{"compound": "β-Ga2O3 (C2/m) with Mo on 8.33% of the Ga sites (3.2×10²¹ cm⁻³)", "system": "periodic array of neutral dopants, site beside 6 O, at the undoped r2SCAN lattice, no spin-orbit coupling", "method": "LAK on r2SCAN geometries", "remark": "not checked against measurements", "magnetic moment per dopant atom [μ_B]": 3, "local spin moment m_Mo [μ_B]": 2.54, "magnetic moment μNN on the neighbors of Mo [μ_B]": 0.14}
{"compound": "OH-terminated amorphous SiO2 (4.1 OH nm⁻²)", "system": "band of the symmetric C-H stretch of CH3 bonded to N (3 modes per cell) at the reacting site before the step O-H* + O-Hf(NEtMe)3* → (O)2Hf(NEtMe)2* + HNEtMe (earlier: Hf(NEtMe)4 binds at O-H and loses NEtMe as HNEtMe), 1.5 nm² cell", "method": "r2SCAN+rVV10", "remark": "one small patch, and a learned potential made the glass", "average length of the bonds undergoing the stretching vibration [angstrom]": 1.100, "longitudinal Cartesian force constant between the bonded atoms [eV/Å²]": 27.8}
{"compound": "an isolated pair of neutral Cu and Pd atoms", "system": "lowest electronic state found, spin-unrestricted", "method": "scalar-relativistic Hartree-Fock", "remark": "unlike r2SCAN's", "Nα − Nβ at R = 0.45 Å": 3}
{"compound": "clean Mo(110)", "system": "MoCl5 adsorbed, 1.12 nm² cell, gas at 10 Pa", "method": "transition-state theory on r2SCAN+rVV10", "remark": "a lower, reacted state exists", "log10 θ_mol,eq (fractional, non-reactive) at 250 °C": 0.0}
{"compound": "β-Si3N4 (0001) surface with NH2 and NH densities of 6.0 and 6.0 nm⁻², respectively", "system": "reaction N-H* + Ta(NMe2)5 → N-Ta(NMe2)4* + HNMe2 (first ligand exchange), 1.50 nm² cell", "method": "rev-vdW-DF2//r2SCAN+rVV10", "remark": "r2SCAN+rVV10 missed its lab check on barriers", "activation barrier relative to the adsorbed state [eV]": 1.62, "apparent barrier referenced to separated reactants [eV]": 1.03, "activation energy of the reverse reaction starting from the adsorbed products [eV]": 0.43}
{"compound": "polar o-HfO2 with 6.25% of the cations replaced by In and 1.56% of the O sites left vacant as compensation", "system": "stress-free, one quasi-random Hf30In2O63 cell, single domain, axis 1 the long one and 3 along the polarization as counted from fluorite", "method": "r2SCAN+rVV10", "clamped-ion piezoelectric constant e33 [C/m2]": 0.58, "ion-relaxation contribution to e33 [C/m2]": -1.77, "frozen-ion elastic constant C33 [GPa]": 451}
{"compound": "hydroxylated monoclinic HfO2(-111), with 2.3 terminal OH and 2.3 bridging OH per nm²", "system": "band of the bend of OH bonded to two Hf (the 3rd highest in wavenumber of 5 such; one mode per cell) at the reacting site after the step O-H* + HfCl4 → O-HfCl3* + HCl, 1.3 nm² cell", "method": "rev-vdW-DF2", "remark": "not checked against measurements; the product may have lower forms", "infrared band strength per cell for out-of-plane polarisation [km/mol]": 64}
{"compound": "the reaction Ta(HBr)(NH2)* → Ta(NH2)* + HBr* on N-terminated ε-TaN(10-11)", "method": "r2SCAN+rVV10//rev-vdW-DF2", "remark": "this method puts whole depositions too far uphill", "ΔEr (each adsorbed species calculated separately) [eV]": -0.16}
{"compound": "Si(OEt)4 adsorbed on bare Si(100), with buckled dimers (p(2×2))", "system": "coverage 0.85 per nm², intact", "method": "rev-vdW-DF2//r2SCAN+rVV10", "remark": "the same calculation in r2SCAN+rVV10 missed its lab check; at best metastable, as a reacted form is lower in r2SCAN+rVV10", "E_slab+ads − E_slab − E_ads,free [eV]": -1.48}
{"compound": "TiH adsorbed on the N/Ti-terminated TiN(100) surface", "method": "optB88-vdW//rev-vdW-DF2", "remark": "the same calculation in rev-vdW-DF2 missed its lab check", "formation energy from bulk Ti and gaseous H2 [eV]": 1.40}
{"compound": "gas-phase reaction SnMe2(NMe2)2 → SnMe2(NMe2) + NMe2", "method": "a collision-limit estimate on PBE0-D3(BJ)", "remark": "not checked against measurements", "log10 k∞ (s⁻¹), upper bound, 200 °C": -6.1, "log10 k∞ (s⁻¹), upper bound, 300 °C": -1.5, "log10 k∞ (s⁻¹), upper bound, 400 °C": 1.6}
{"compound": "a shorted capacitor of wurtzite Al0.67Sc0.33N (0001) between Al(111) electrodes", "system": "8 cation planes thick, ordered alloy with zigzag chains of the rarer cation, fcc Al strained to fit the film, abrupt single-domain model, with 1/3 N removed and 1/3 O added for each outermost cation at its top interface, polarized toward the top interface", "method": "TASK on r2SCAN+rVV10 geometries", "remark": "the same calculation in HSE06 missed its lab check; an electrode reconstructed", "Φn (P pointing away from the interface) [eV]": 1.24, "φBn at the interface where P points from the film into the electrode [eV]": 0.72, "φBp at the interface where P points from the electrode into the film [eV]": 2.63, "hole barrier Φh at the interface with positive bound polarization charge [eV]": 3.15}
{"compound": "Al(N(CH3)2)3Cl on Al/Sc-terminated Al3Sc(111)", "method": "rev-vdW-DF2", "remark": "this method missed its lab check", "E_f [Al(s)/CH4(g)/NH3(g)/HCl(g)/H2(g) references] [eV]": 1.19}
{"compound": "reactant-side complex (gas-phase ligand exchange, MoOF4 + Al(CH3)2Cl → MoOClF3 + Al(CH3)2F)", "system": "singlet", "method": "ωB97X-D3(BJ) (ωB97X-V for some structures)", "entropy change from the isolated reactants at 298 K and 1 bar [J/(mol K)]": -171.3}
{"compound": "gas-phase reaction TaF3(OH)⁻ → TaF3 + OH⁻", "method": "ωB97M-V//ωB97X-D3(BJ)", "remark": "not checked against measurements", "ΔE_diss(0 K) [eV]": 4.50}
{"compound": "a-InGaZnO (In:Ga:Zn = 2:1:2)", "system": "O atom (bonded to 1 Ga and 3 Zn at 1.80 to 2.06 Å), defect-free, quenched sample 1", "method": "r2SCAN", "remark": "such values missed their lab check; a learned potential made the glass; the sign means little, as η is near 1", "¹⁷O quadrupolar coupling constant C_Q [MHz]": 2.66, "quadrupolar asymmetry parameter ηQ": 0.91}